Simulation summary

Q: What does r²SCAN give for a (101)-oriented V2Pt3Zn surface (P4/mmm, no. 123) (film thickness 10.6 Å) (remark: doubtful)?
A: The density of states within about 0.2 eV of the Fermi energy is 0.652 states/eV per atom, the spin polarisation in the vicinity of the Fermi level is 8.59 % and the highest spin moment of any atom is 1.761 μ_B.